Na2Cr2O7 in P-1; r²SCAN shifted to the HSE06 gap; RI at 589 nm (29° from the c axis): 1.96; real part of the refractive index at 589 nm with the electric field 17° off the b axis: 2.06; RI at 589 nm (vibration direction 23° from a): 2.09
BaIn2Te2S2 in Cccm; r²SCAN+rVV10 shifted to the HSE06 gap; refractive index n along [100] at λ = 589 nm: 2.87; index of refraction for b-polarized light (589 nm): 2.39; RI at 589 nm (along c): 2.84
C₂₄H₃₀Fe₄O₁₄ in P-1; r²SCAN+rVV10 shifted to the HSE06 gap; RI at 589 nm (vibration direction 43° from a): 1.18; RI at 589 nm (37° from the c axis): 1.75; real part of the refractive index at 589 nm with the electric field 56° off the b axis: 1.77
In₂BaTe₄ in I4/m; r²SCAN+rVV10 shifted to the HSE06 gap; ordinary index no at 589 nm (E ⊥ c): 3.17; RI at 589 nm (along c): 3.52
K2U3Te4O18 in P-1; r²SCAN shifted to the HSE06 gap; RI at 589 nm (15° from the c axis): 1.95; RI at 589 nm (⊥ ac plane): 2.06; RI at 589 nm (vibration direction 6° from a): 2.11
Tl₂U₃O₂₀I₄ in P-1; r²SCAN shifted to the HSE06 gap + SOC; n(589 nm, E ⊥ ab): 1.95; RI at 589 nm (vibration direction 28° from a): 2.08; real part of the refractive index at 589 nm with the electric field 30° off the b axis: 2.10
EuSr₃N₂I₂ in P3m1; r²SCAN+rVV10 shifted to the HSE06 gap; ordinary index no at 589 nm (E ⊥ c): 2.25; RI at 589 nm (along c): 2.49
MnSr₂F₆ in P4₂/mnm; r²SCAN+U shifted to the HSE06 gap; ordinary index no at 589 nm (E ⊥ c): 1.43; RI at 589 nm (along c): 1.46
Fr3Pb2F7 in I4/mmm; r²SCAN shifted to the HSE06 gap + SOC; ordinary index no at 589 nm (E ⊥ c): 1.76; RI at 589 nm (along c): 1.75
RhRbS₂ in R-3m; r²SCAN shifted to the HSE06 gap; ordinary index no at 589 nm (E ⊥ c): 3.48; RI at 589 nm (along c): 2.68
RhAuS₂ in P2/c; r²SCAN shifted to the HSE06 gap; RI at 589 nm (vibration direction 36° from a): 4.18; index of refraction for b-polarized light (589 nm): 4.50; RI at 589 nm (45° from the c axis): 5.20
InAuAg₂Br₆ in R3; r²SCAN+rVV10 shifted to the HSE06 gap; ordinary index no at 589 nm (E ⊥ c): 2.36; RI at 589 nm (along c): 2.18
MnCa₂SbO₆ in P-1; r²SCAN+U shifted to the HSE06 gap; RI at 589 nm (vibration direction 43° from a): 2.05; RI at 589 nm (vibration direction 47° from a): 2.13; RI at 589 nm (45° from the c axis): 2.14
HfCu₂BaSe₄ in I222; r²SCAN+rVV10 shifted to the HSE06 gap; refractive index n along [100] at λ = 589 nm: 2.82; index of refraction for b-polarized light (589 nm): 2.89; RI at 589 nm (along c): 2.96
Mn₂AgNaBr₆ in R3; r²SCAN+U+rVV10 shifted to the HSE06 gap; ordinary index no at 589 nm (E ⊥ c): 2.01; RI at 589 nm (along c): 1.99
AuBrF₂ in C2/m; r²SCAN+rVV10 shifted to the HSE06 gap; RI at 589 nm (vibration direction 35° from a): 1.66; RI at 589 nm (49° from the c axis): 2.43; index of refraction for b-polarized light (589 nm): 2.51
C₁₀H₈Br₂CdCl₂N₂ in P2₁/c; r²SCAN+rVV10 shifted to the HSE06 gap; RI at 589 nm (vibration direction 26° from a): 1.66; index of refraction for b-polarized light (589 nm): 1.93; RI at 589 nm (25° from the c axis): 1.99
VCuAgO₄ in I-4; r²SCAN shifted to the HSE06 gap; ordinary index no at 589 nm (E ⊥ c): 2.57; RI at 589 nm (along c): 2.45
MgGa2Se2S2 in R-3m; r²SCAN+rVV10 shifted to the HSE06 gap; ordinary index no at 589 nm (E ⊥ c): 2.54; RI at 589 nm (along c): 2.56
BiTlTeSe in R3m; r²SCAN+rVV10 shifted to the HSE06 gap; ordinary index no at 589 nm (E ⊥ c): 6.39; RI at 589 nm (along c): 6.17
MgSiAsP in Cc; r²SCAN shifted to the HSE06 gap; RI at 589 nm (vibration direction 4° from a): 3.13; index of refraction for b-polarized light (589 nm): 3.14; refractive index approximately perpendicular to (001) at a wavelength of 589 nm: 3.20
yttrium(III) sulfide in C2/m; r²SCAN+rVV10 shifted to the HSE06 gap; n(589 nm, E ⊥ ab): 2.47; index of refraction for b-polarized light (589 nm): 2.50; refractive index n along [100] at λ = 589 nm: 2.51; vs experiment: Y2S3 (P21/m): refractive index = 2.61 (at 589 nm, only one index listed)
CrFeKF₆ in C2/c; r²SCAN+U shifted to the HSE06 gap; refractive index approximately perpendicular to (001) at a wavelength of 589 nm: 1.46; RI at 589 nm (vibration direction 3° from a): 1.48; index of refraction for b-polarized light (589 nm): 1.48
MoAgKBr₆ in C2/c; r²SCAN+U+rVV10 shifted to the HSE06 gap; RI at 589 nm (vibration direction 35° from a): 1.71; RI at 589 nm (33° from the c axis): 1.83; index of refraction for b-polarized light (589 nm): 2.15